Calculations on MnFe$_3$Pd$_3$Ni (space group Pmm2) (+2.4% (001) biaxial strain) with PBEsol yield a magnetic moment per atom of 1.73 μ_B/atom.